DFT results

| compound | functional | interfacial energy [J m-2] |
|---|---|---|
| Cr$_3$Ge–β-Ga$_2$O$_3$(100) interface | DFT-r2SCAN | 2.14 |
| TiGe$_2$–AlN(000$\bar{1}$) interface | DFT-r2SCAN | 1.29 |
| Ni3Sn4 on 3C-SiC(001) | DFT-r2SCAN | 1.76 |
| IrSi–Si(100) interface, with Bi segregation | DFT-r2SCAN | 1.35 |
| ScB$_{12}$–Ge(110) interface | DFT-r2SCAN | 1.16 |
| LuSi–SiGe(110) interface | DFT-r2SCAN | 0.88 |
| LaSi$_2$–AlSb(110) interface | DFT-r2SCAN | 0.13 |
| WC–ZnO(000$\bar{1}$) interface | DFT-r2SCAN | -0.13 |
| PtSi–Ga$_2$AsSb(001) interface | DFT-r2SCAN | 0.53 |
| Zr$_2$Ni–Si(110) interface | DFT-r2SCAN | -1.14 |
| TiOs–Ge(110) interface | DFT-r2SCAN | 1.08 |
| ZrIr$_3$–InAlP$_2$(110) interface | DFT-r2SCAN | -0.02 |